We ran r2SCAN on a Ga atom (bonded to 4 O; 3.99 Å from the defect) at an O vacancy (charge 0; the missing O was bonded to 2 In and 1 Ga; nearest metals Ga at 1.5 Å, In at 1.8 Å, Zn at 3.2 Å, In at 3.3 Å and Zn at 3.4 Å) in a-In–Ga–Zn–O with cation ratio In:Ga:Zn = 5:1:6 (remark: not checked against measurements; a learned potential made the glass; includes a lasting rearrangement of the glass; with the core hole its sign may differ) and found that its initial-state contribution to the Ga 1s binding energy shift from the average over Ga atoms in the defect-free film is 0.02 eV and its initial-state contribution to the Ga 1s binding energy shift, referenced to the same atom with no defect present is -0.18 eV.